Simulation summary

Q: What does MEAM (force field) give for Mg5Li3 (Im-3m, #229)?
A: The Poisson's ratio (Voigt–Reuss–Hill average) is 0.241.